Computed values

We ran mBJ on Sn2HfPbO6 (P4mm) (remark: doubtful) and found that its hole effective mass m$_{h}$* harmonically averaged over directions is 0.866 m0. We ran PBEsol on tetragonal Y$_{3}$Co$_{2}$Zn (P4/mmm) and found that its Debye temperature from elastic constants is 307.6 K. We ran PBEsol on tetragonal Au$_{4}$Li$_{4}$Ge (I4/mmm) and found that its lowest optical phonon frequency at Γ (imaginary shown as negative) is 42.02 1/cm. We ran PBEsol on InAlO3 (R3c) (-1% biaxial strain in the (0001) plane) and found that its V/N is 10.1 Å3/atom. We ran HSE06 on monoclinic RbTiSe$_{2}$ (C2/c) and found that its computed E$_{gap}$ is 1.89 eV. We ran HSE06 on monoclinic CoNiAlSi$_{2}$ (Pm) (remark: doubtful: it includes the strain energy of another functional's geometry) and found that its ΔE$_{f}$ is -0.45 eV per atom. When C6H5IN2 (P-1) (at 4 GPa) is calculated with DSH, the computed direct band gap is 2.972 eV. When monoclinic Ag$_{2}$InNiF$_{8}$ (P2/m) is calculated with MS1 (remark: doubtful: it includes the strain energy of another functional's geometry), the ΔE$_{f}$ is -1.75 eV per atom. When hexagonal Fe$_{6}$InSi (P$\bar{6}$m2) is calculated with r²SCAN-L, the magnetization M is 1.71 Bohr magnetons per atom. We ran WC on BeMnS2 (I-42d) (at 4.5 GPa) and found that its V/N is 15.8 Å3/atom. When Co6PtPd (P4/mmm) (+3.6% uniaxial strain along [110], other dimensions held) is calculated with PBEsol, the magnetization M is 1.41 Bohr magnetons per atom. We ran SevenNet-l3i5 (machine-learned potential) on rhombohedral RbYIn$_{2}$Cl$_{6}$ (R3) and found that its V/N is 37.5 Å3/atom. We ran PBEsol on orthorhombic cobalt monoboride (Pnma) (+4.5% shear deformation between [100] and [010]) and found that its total energy per atom referenced to zero strain is 8.542 meV per atom and its shear stress τ is 8.103 GPa. We ran r²SCAN+D4 on rhombohedral boron monoselenide (R$\bar{3}$m) (at 2 GPa) and found that its average electron effective mass is 0.33 m0. We ran PET-OMAD-S+D3(BJ) (machine-learned potential) on triclinic C$_{10}$H$_{16}$O$_{5}$ (P1) (remark: doubtful: the cell isn't fully relaxed) and found that its lowest optical phonon frequency at Γ (imaginary shown as negative) is 53.13 1/cm. When tetragonal Ti$_{4}$VN$_{4}$ (I4/m) is calculated with r²SCAN+rVV10, the DOS near E$_{F}$ (about ±0.2 eV) is 0.427 states/eV per atom.